Simulation summary

VTc(100) (Pm3̄m)/BaSnO₃(100) (Pm3̄m) stack / r2SCAN+rVV10 / shortest distance across: 2.00 Å / interface dipole: 0.640 eV
CrSi₂(101̄0) (P6₂22)/RbLaO₂(101̄4) (R3̄m) stack / r2SCAN+rVV10 / shortest distance across: 1.79 Å
Ia-3 Lu2O3(110) on Fd-3m C(110) / r2SCAN+rVV10 / shortest distance across: 1.45 Å
Al(100) (Fm3̄m)/Al₂O₃(100) (C2/m) stack / r2SCAN+rVV10 / shortest distance across: 2.98 Å / interface dipole: 0.778 eV